| Compound | System | Functional | Remark | Result |
|---|---|---|---|---|
| Si(111):H (1 H per top Si) + 0.9 HCl/nm² | recoil ejection of SiCl from the surface, recoil group: whole SiCl, direction: outward normal, Si-Si bonds to surface: 3, depth of group's Si below highest atom: 2.24 Å, cell: 1.15 nm², temperature: 0 K | r²SCAN+rVV10 on r²SCAN geometries | the same calculation in r2SCAN missed its lab check on differences between elements' cohesive energies | frozen-geometry removal energy E_rem of neutral SiCl 6.54 eV |
| hydroxylated monoclinic HfO2(-111), with 2.3 terminal OH and 2.3 bridging OH per nm², then modified (OH replaced by Cl: 0.8 per nm²) | recoil ejection of Cl from the surface, primary knock-on atom Cl in the topmost position, 3 Cl–Hf bonds to the slab, directed along the normal toward vacuum, 1.31 nm² cell, 0 K | RPBE on r²SCAN geometries | not checked against measurements | ΔE for removal of neutral Cl to infinity (all atoms frozen) 5.03 eV |
| dimerized Si₀.₅Ge₀.₅(100) (2×1) with one Cl adsorbed on every dimer atom | recoil ejection of GeCl from the surface, kick along the outward normal to the group GeCl as a whole, which has 1 Ge-Ge and 2 Ge-Si bonds to the surface and whose Ge lies 2.07 Å below the highest atom, 1.22 nm² cell at 0 K | HSE06 on r²SCAN geometries | not checked against measurements | frozen-geometry removal energy E_rem of neutral GeCl 5.30 eV |
| α-cristobalite SiO2(101) with 4.9 single silanols per nm², then modified (added HCl: 3.7 per nm²) | recoil ejection of HCl from the surface, kick along the outward normal to the group HCl as a whole, which has no covalent bonds to the surface and whose Cl is outermost, 1.63 nm² cell at 0 K | HSE06 on r²SCAN geometries | not checked against measurements | frozen-geometry removal energy E_rem of neutral HCl 0.69 eV |
| β-Si₃N₄(0001) with OH and NH coverages of 6.0 and 6.0 nm⁻² | recoil ejection of H from the surface, momentum imparted along the outward normal to H lying 0.07 Å below the uppermost atom and held to the surface by 1 H-O bond, 1.50 nm² surface cell at 0 K | DFT (r2SCAN) | not checked against measurements | ΔE for removal of neutral H to infinity (all atoms frozen) 5.15 eV |